DFT results

## TaNbCo4 [P-6m2]
GGA-PBE results
average DOS within approximately ±0.4 eV of the Fermi level: 1.476 states/eV per atom
degree of spin polarisation around EF: -8.77 %
maximum spin magnetic moment on a single atom: 0.770 μB

## C3HfTa2 [Cmcm, No. 63]
GGA-PBEsol results
remark: doubtful
average DOS within approximately ±0.4 eV of the Fermi level: 0.282 states/eV per atom

## Ag2Al2Co [R-3m, No. 166], spins antiparallel between neighbouring (11-20) planes
LAK results
average DOS within approximately ±0.4 eV of the Fermi level: 0.362 states/eV per atom
maximum spin magnetic moment on a single atom: 1.284 μB

## HLiNbO10P3 [C2, No. 5]
r2SCAN meta-GGA results
remark: doubtful
average DOS within approximately ±0.4 eV of the Fermi level: 0.446 states/eV per atom

## C2GeSn3 [P63mc, No. 186], -1.5% isotropic strain within the (0001) plane
r2SCAN meta-GGA results
average DOS within approximately ±0.4 eV of the Fermi level: 0.197 states/eV per atom
E_strain: 5.761 meV/atom
direction-averaged in-plane stress σip (positive for tension): -3.076 GPa

## CoMn2Ni [Pmmm, No. 47], -1.5% isotropic strain within the (001) plane
GGA-PBEsol results
average DOS within approximately ±0.4 eV of the Fermi level: 1.254 states/eV per atom
maximum spin magnetic moment on a single atom: 2.045 μB
direction-averaged in-plane stress σip (positive for tension): -7.399 GPa

## NbS7SeW3 [Pm, No. 6], biaxially strained by +2% in the (001) plane, cell otherwise fixed
PBE+D3(BJ) results
remark: doubtful: the average over energy may be far from the value at the Fermi level itself, and can even change the other way
average DOS within approximately ±0.4 eV of the Fermi level: 0.228 states/eV per atom

## Ta6HfSiC4 [P-6m2]
PW91 results
average DOS within approximately ±0.4 eV of the Fermi level: 0.540 states/eV per atom

## Co5Fe2MnPd4 [Pmm2, No. 25]
DFT-LDA results
average DOS within approximately ±0.4 eV of the Fermi level: 1.093 states/eV per atom
degree of spin polarisation around EF: -30.80 %
maximum spin magnetic moment on a single atom: 3.570 μB

## CNb3S2 [P-3m1, No. 164]
DFT-LDA results
average DOS within approximately ±0.4 eV of the Fermi level: 0.708 states/eV per atom

## C3NbTa2 [P-6m2, No. 187], uniaxial [0001] strain of -2%
r2SCAN meta-GGA results
average DOS within approximately ±0.4 eV of the Fermi level: 0.404 states/eV per atom

## CHg2Sr2Te [P-6, No. 174]
SCAN results
average DOS within approximately ±0.4 eV of the Fermi level: 0.240 states/eV per atom

## GeSi4Sn [Cm, No. 8]
GGA-PBE results
average DOS within approximately ±0.4 eV of the Fermi level: 0.041 states/eV per atom

## CoGePt5Si5 [Pm, No. 6]
GGA-PBEsol results
average DOS within approximately ±0.4 eV of the Fermi level: 0.175 states/eV per atom

## FeMnNiPt [Pmm2, No. 25], -0.5% isotropic strain within the (001) plane
DFT-LDA results
average DOS within approximately ±0.4 eV of the Fermi level: 1.076 states/eV per atom
maximum spin magnetic moment on a single atom: 3.307 μB

## Co6Fe7Ni [P2/m, No. 10], -0.5% isotropic strain within the (001) plane
r2SCAN meta-GGA results
average DOS within approximately ±0.4 eV of the Fermi level: 0.528 states/eV per atom
degree of spin polarisation around EF: -50.47 %
maximum spin magnetic moment on a single atom: 3.095 μB